formula; case; functional; remark; binding energy relative to interstitial H 6.3 Å into amorphous In3GaZn2O8, bound positive, Fermi level at the amorphous In3GaZn2O8 conduction band edge [eV]
nitrogen substituting for oxygen together with added hydrogen near the amorphous HfO2/amorphous In3GaZn2O8 interface; 6.4 Å deep in a-In3GaZn2O8, measured from interface 1; hybrid DFT (HSE06); "one site in one model; not checked against measurements"; 0.82